Simulation summary

We ran PBEsol ΔSCF on r2SCAN+rVV10 geometries on a surface O atom (bonded to 2 Si; 3.8 Å below the adsorbate-free surface's top heavy atom) beside reacted XeF2 (split into Xe (with no bond to the surface), CH3F (with CH3 from the slab, with no bond to the surface) and F (on Si)) on amorphous SiO₂ surface with Si-CH₃ species at an areal density of 4.1 nm⁻² (coverage 0.69 per nm²) (remark: its lab check passed, but had no case like this; one small patch, and a learned potential made the glass; other products may be lower) and found that its O 1s binding energy (referenced to the vacuum level of the adsorbate-free surface, calibrated to one measured line) is 537.26 eV and its O 1s CLS relative to the substrate component is -0.05 eV.